Computed values

With DFT (r2SCAN), we obtain for a Ga atom (bonded to 5 O; 2.31 Å from the defect) at interstitial H (charge -1; as a hydroxyl; nearest metals Zn at 2.3 Å, Ga at 2.3 Å, Ga at 2.5 Å, Ga at 2.6 Å and Zn at 2.9 Å) in amorphous form of InGaZnO₄ (remark: such values missed their lab check; a learned potential made the glass; it may ionize in a larger cell; metals trap two of the electrons, and in HSE06 such forms are almost never as stable as charge +1) a ⁷¹Ga NMR quadrupolar coupling parameter C_Q of -21.8 MHz and a η (EFG) of 0.43. With LAK on r2SCAN geometries, we obtain for a Ga atom (neighbours O at 1.83, 1.86 and 1.87 Å; H at 1.55 Å; nearest metal Ga at 3.04 Å; 1.55 Å from the defect) at an O vacancy holding one H (charge -1; as H on metal; the missing O was bonded to 3 Ga; nearest metals Ga at 1.3 Å, Ga at 1.6 Å, Ga at 2.6 Å, Ga at 3.5 Å and Ga at 3.5 Å) in amorphous form of Ga₂O₃ (remark: such values missed their lab check; a learned potential made the glass; metals trap two of the electrons, and in HSE06 such forms are almost never as stable as charge +1) a ⁷¹Ga NMR quadrupolar coupling parameter C_Q of 15.1 MHz and a η (EFG) of 0.85.